First-principles data

formula & space group & case & method & remark & result & expt. \\
\hline
MgZr2O5 & Cmcm & - & r2SCAN & the crystal is unstable & −ΔE$_{rxn}$ with H2O(s) 0.71 eV per molecule & - \\
BaNb$_{2}$O$_{6}$ & Pbam, #55 & - & r2SCAN & - & density 5.57 g cm⁻³; decomposition energy (negative if stable) -51 meV per atom; cohesion energy 6.67 eV atom⁻¹ & BaNb2O6 (orthorhombic): density 5.44 g/cm³ (298 K) \\
Dy$_{2}$Cr$_{2}$Fe$_{12}$Al$_{3}$ & R$\bar{3}$m, #166 & - & r2SCAN & - & V/N 14 Å^3/atom & - \\
Ag2InGaS4 & I-4 & - & r²SCAN+rVV10 & - & heat of formation -0.6 eV atom⁻¹ & - \\
K$_{2}$Hf$_{2}$S$_{5}$ & C2/c, #15 & - & r²SCAN+rVV10 & - & bulk modulus B$_{0}$ 33 GPa & - \\
RbCuBr$_{2}$ & C2/c, #15 & - & r²SCAN+rVV10 & - & net spin moment 0.0 Bohr magnetons per atom & - \\
La$_{2}$MgMnO$_{6}$ & R$\bar{3}$, #148 & - & r²SCAN+U & - & V/N 12 Å^3/atom & - \\
Hg$_{2}$ZnTe$_{3}$ & Cc, #9 & temperature: 300 & PBEsol & without scattering by electrons & phonon thermal conductivity κ$_{ph}$ in the best heat-conducting direction at 300 K (Boltzmann transport, PBEsol functional) 1.37 W m-1 K-1; κ$_{l}$,avg (300 K, isotopically pure, BTE, PBEsol) 1.29 W m-1 K-1; PBEsol lattice thermal conductivity κ$_{a}$ at T = 300 K from the Peierls–Boltzmann equation 1.36 W m-1 K-1; BTE-calculated LTC parallel to the b axis at 300 K using the PBEsol functional 1.16 W m-1 K-1; κ$_{L}$ along the c axis at 300 K from the phonon BTE with PBEsol 1.32 W m-1 K-1 & - \\
defect chalcopyrite CdGa$_{2}$Te$_{4}$ & I$\bar{4}$, #82 & - & PBEsol, with HSE06's band energies & not converged & electron momentum scattering time 92 fs; electron mobility along the highest-mobility axis (full matrix elements) 1100 cm² V⁻¹ s⁻¹; μ$_{n}$ in the basal plane of a hexagonal, trigonal or tetragonal structure 1100 cm² V⁻¹ s⁻¹; μ$_{w}$ (n-type) 63 cm² V⁻¹ s⁻¹; c-axis electron mobility (tetragonal, trigonal or hexagonal) 710 cm² V⁻¹ s⁻¹ & - \\
breyite (CaSiO$_{3}$) & - & - & r2SCAN & - & r2SCAN-BTE κ$_{l}$ ∥ a at 300 K 2.80 W m-1 K-1; BTE-calculated b-direction phonon thermal conductivity κ$_{ph}$ at 300 K in r2SCAN 2.82 W m-1 K-1; c-axis κ$_{lat}$ at 300 K from first-principles Boltzmann transport (r²SCAN) 2.81 W m-1 K-1; r2SCAN BTE mean free path Λ$_{50}$ at 50% thermal conductivity accumulation at 300 K 18.8 nm; lattice contribution to the thermal conductivity at 300 K (directional average, single isotope per element, r2SCAN + BTE) 2.97 W m-1 K-1; four-phonon scattering rate of heat-carrying phonons normalized to their total rate at 300 K (Boltzmann equation, r2SCAN functional) 6.9 % & thermal conductivity 2.5 W/(m K) (wollastonite) \\
NaAgGa2O4 & P21 & (20-1) surface & r2SCAN & - & surface energy 1.1 J/m^2 & - \\
RbSbBrF$_{3}$ (100) & P$\bar{1}$, #2 & - & r²SCAN+rVV10 & - & surface energy 0.3 J/m^2 & - \\
CsSrSiO3(OH) & P21 & (001) surface & r2SCAN & - & surface energy 0.3 J/m^2 & - \\
AgHf$_{4}$N$_{3}$ & R$\bar{3}$m, #166 & - & Boltzmann equation in the hybrid HSE06 & - & relative weight of the Wigner coherence term in κ$_{lat}$ at 300 K (BTE with the HSE06 hybrid functional) 1.57 %; HSE06 mean relative line width of the phonon modes at 300 K from the Peierls-Boltzmann equation 1.77 % & - \\
Rh4ZnSi2 & P4/mmm & (111) surface & r2SCAN & - & surface energy 2.0 J/m^2 & - \\
Fe3O2(O2)3 & R-3m & - & HSE06 & - & computed energy band gap 0.1 eV & - \\
Ti4N5 & I4/m & - & r2SCAN & - & ρ(300 K) for 8 nm × 8 nm wire (r2SCAN, SOC-corrected where applicable) 79.7 μΩ-cm; Drude relaxation time at 300 K (r2SCAN, with any spin-orbit correction) 5.1 fs; phonon-limited resistivity at 77 K from the Ziman formula (r2SCAN, including any spin-orbit correction) 10.18 μΩ-cm; unscreened plasma frequency (r2SCAN, spin-orbit corrected where applicable) 3.56 eV; temperature coefficient of resistivity (TCR) due to electron-phonon scattering at 300 K 0.408 % per K; ratio of worst-direction to best-direction resistivity in r2SCAN, after any SOC correction 1.33 & - \\
W3Si4 & I4/mmm & - & PBEsol & - & electrical resistivity due to phonon scattering at 300 K along the least resistive direction 16.56 μΩ-cm; maximum-to-minimum directional resistivity ratio 1.17; resistivity due to phonon scattering at 77 K, calculated with Ziman's formula 2.06 μΩ-cm; temperature coefficient of resistivity (TCR) due to electron-phonon scattering at 300 K 0.397 % per K; Drude scattering time τ at 300 K 34.9 fs; Drude plasma frequency ω$_{p}$ from PBEsol 2.76 eV & - \\
Cu2Al2TeSe3 & C2 & - & strained cells' stresses (r²SCAN) & - & longitudinal elastic constant supplied to AMSET 107 GPa & - \\
AsSe$_{2}$ (10$\bar{1}$) & P2$_{1}$, #4 & - & r²SCAN+rVV10 & - & surface energy 0.2 J/m^2 & - \\
CdMn$_{2}$Cl$_{6}$ & P$\bar{3}$1m, #162 & - & HSE06 & - & computed energy band gap 4.6 eV & - \\
MgZnTeSe (01$\bar{1}$8) & R3m, #160 & - & r²SCAN+rVV10 & - & surface energy 0.5 J/m^2 & - \\
ZnGaAlTe4 & I-4 & - & r2SCAN & - & density 5.16 g cm⁻³; decomposition energy (negative if stable) 1 meV per atom; cohesion energy 2.95 eV atom⁻¹ & - \\
Zr$_{3}$SnO & Cmcm, #63 & - & the Boltzmann equation for a metal (on r²SCAN's electron-phonon coupling, with PBEsol's spin-orbit correction) & - & electronic mean free path ℓ at T = 300 K from r²SCAN, with any spin–orbit coupling correction included 2.8 nm; ρ$_{ph}$(300 K) from r2SCAN with any SOC correction 76.80 μΩ-cm; ρ(300 K) for 8 nm × 8 nm wire (r2SCAN, SOC-corrected where applicable) 78.1 μΩ-cm; Drude scattering time τ at 300 K 6.7 fs; ratio of worst-direction to best-direction resistivity in r2SCAN, after any SOC correction 1.98; lowest principal value of ρ$_{e}$-ph at 300 K from r2SCAN with any correction for spin-orbit interaction 63.99 μΩ-cm & - \\
Sr$_{2}$Sc$_{2}$Sn$_{2}$O & I4/mmm, #139 & - & r²SCAN+rVV10 & - & heat of formation -1.6 eV atom⁻¹ & - \\
IrSbTe & P2$_{1}$3, #198 & - & HSE06 & - & HSE06 minimum same-k energy spacing from the lowest conduction band to the next near the conduction band minimum (up to 5 eV) 0.31 eV; limited density-of-states mass m$_{d}$ for electrons with the HSE06 hybrid functional 0.707 mₑ & - \\
langasite-type Ba$_{3}$Ga$_{3}$NbSi$_{2}$O$_{14}$ & - & - & G0W0 from r²SCAN (with r²SCAN's spin-orbit coupling added) & - & computed minimum direct band gap (G0W0+SOC) 6.09 eV; computed difference between the direct and fundamental band gaps (G0W0+SOC) 0.09 eV & - \\
Ga$_{4}$GeBi$_{2}$Te (101) & I$\bar{4}$2m, #121 & - & r²SCAN+rVV10 & - & surface energy 0.6 J/m^2 & - \\
Ni6SiAs & P4/mmm & - & r2SCAN & - & heat of formation -0.3 eV atom⁻¹ & - \\
α-Pr (10$\bar{1}$2) & - & - & r2SCAN & - & vacuum work function 2.9 eV & Pr (hexagonal, P63/mmc): work function 2.7 eV (photoelectric) \\
perovskite GdVO$_{3}$ & - & - & Meep, on r²SCAN+U with the gap of HSE06 & - & 193 nm extinction ratio as a wire-grid polarizer 15.4 dB; wire-grid polarizer transmittance at 193 nm 35 % & - \\
grossular (Ca$_{3}$Al$_{2}$Si$_{3}$O$_{12}$) & - & - & the Bethe-Salpeter equation (on r²SCAN's bands) & - & E$_{b}$^BSE (lowest singlet exciton) 0.831 eV; ΔE$_{ST}$ 58.6 meV; oscillator strength f of the lowest-energy bright exciton, maximized over light polarization 0.67 per nm³; total oscillator strength f$_{tot}$ of the first bright exciton 0.67 per nm³; E(first non-dark singlet) − E(S$_{1}$) 66 meV; splitting between the lowest singlet and the lowest bright exciton 457 meV & - \\